rhombohedral graphite (C) (R-3m), neutral Li interstitial, under -0.75% of biaxial strain in the (0001) plane, 32-atom cell, from the pure elements | MACE-MPA-0 (machine-learned potential) (remark: doubtful: it includes the strain energy of another functional's geometry) | formation energy E_f: 0.2 eV
PbSe, (110)-oriented film, ~9 Å thick, outermost Pb replaced by Ge | HSE06@PBE | EA: 4.4 eV
Ni (#225), substitutional Mn (Mn_Ni), 1/27 substitution | PBEsol | unit-cell edge length a: 3.469 Å | average bond length at the dopant site (12 nearest neighbors): 2.454 Å | ΔV_atom/V_atom: 0.619 %
CaMnBi2 (P4/nmm), (100) surface, 4.5 Å film | PBEsol (remark: not the ground state) | net magnetization: 1.0 μB per atom
Al3In3PAs5 (#156), Fe-for-Al substitution (Fe_Al) (site 2 of 3), 1/9 substitution | PBE (remark: doubtful: the moment doesn't fit the electron count, so bands are partly filled on this k-mesh) | calculated energy separation between the highest filled and lowest empty states: 0.000 eV
ordered Hf0.5Ti0.5Si (#26) | optB88-vdW | average DOS within approximately ±0.2 eV of the Fermi level: 0.291 states/eV per atom
zinc-blende AlP, (110) face, 3.9-Å-thick slab | PBEsol | calculated bandgap: 2.2 eV; vs observed: bulk AlP (adamantine, F-43m): band gap = 2.41 eV (300 K)
LiSiNO (Pca21), (100) surface, 10.4 Å film | HSE06@PBE | EA: 1.9 eV
cubic BAs (F-43m), (110) surface, 16.9 Å film | PBEsol | surface energy: 1.7 J/m²
Ti2CN (P4/mmm), V substituting for Ti (next to 4 C and 2 N), 1 in 16 | PET-MAD-S 1.6 (machine-learned potential) | ΔE_sub: 1.2 eV
Ru2TaTi (#123), (110) face, 8.7-Å-thick slab | rVV10 (remark: doubtful: it includes the strain energy of another functional's geometry) | surface energy: 2.5 J/m²
Al5As2PSb2 (C2) | MACE-MPA-0 (machine-learned potential) | formation energy from the elements: -0.4 eV/atom
D022-Ga3Ti, (100) face, 7.5-Å-thick slab | LDA (remark: doubtful: it includes the strain energy of another functional's geometry) | surface energy: 1.8 J/m²
AlGa2Sb3 (#156), (11-20) face, 4.4-Å-thick slab | PBE | EA: 3.8 eV
ZrHfCN (#156), (11-20) face, 6.4-Å-thick slab | PBE | surface energy: 2.7 J/m²
SnGe2O6 (#5) | LDA | calculated bandgap: 2.9 eV
Ag, (0001)-oriented film, thickness ≈ 7 Å | RPBE | calculated bandgap: 0.0 eV
TiS2 (#141), vanadium-for-Ti substitution, 1/8 substitution | PBEsol (remark: doubtful) | total magnetic moment per cell: 0.329 μB | largest local spin magnetic moment μ_spin: 0.272 μB
ordered In0.5Ga0.5Se (#186), free-standing 2D crystal, number of layers: 4 | optB88-vdW (remark: doubtful) | EA: 5.3 eV
Ga4TeSe3 (P3m1), Si substituting for Ga (site 4 of 4), 25% Si | PBE+D3(BJ) | unit-cell edge length a: 3.900 Å | c-axis lattice parameter: 15.70 Å | average bond length at the dopant site (4 nearest neighbors): 2.424 Å | ΔV_atom/V_atom: -0.373 %
β-GaS (#194), Pb-for-Ga substitution (Pb_Ga), doped at 1 in 16, biaxially strained by +1% in the (0001) plane | PET-OMat-S (machine-learned potential) (remark: doubtful: it includes the strain energy of another functional's geometry) | ΔE_sub: 1.8 eV
NbHfS4 (#10), vanadium-for-Nb substitution, 1/4 substitution | LDA | average DOS within approximately ±0.4 eV of the Fermi level: 0.397 states/eV per atom | spin polarisation in the vicinity of the Fermi level: 11.51 % | total magnetic moment per cell: 0.967 μB | largest local spin magnetic moment μ_spin: 0.804 μB
InAl3Sb4 (Amm2), neutral In vacancy, 32-atom cell | PBEsol | calculated largest energy gap near the Fermi level: 0.579 eV | calculated energy separation between the highest filled and lowest empty states: 0.000 eV
alpha-cristobalite SiO2, (001) face, 5.3-Å-thick slab | PBE | EA: 4.6 eV; vs observed: SiO2 (phase not stated): electron affinity = 0.9 eV